{"formula": "ordered Ni2Si0.5Ge0.5O4", "sg": "F-43m, cubic", "xc": "DFT-PBE", "lattice parameter along the a axis [Å]": 8.223, "density [g cm⁻³]": 5.536, "nearest-neighbor distance averaged over all atoms [Å]": 1.829, "smallest first-neighbour distance of oxygen [Å]": 1.676, "longest center-to-vertex distance in the O coordination polyhedron [Å]": 1.805}
{"formula": "ordered Mg0.25Cd0.25Zn0.5O", "sg": "Amm2, orthorhombic", "xc": "MACE-MPA-0+D3(BJ) (machine-learned potential)", "bulk elastic modulus [GPa]": 102}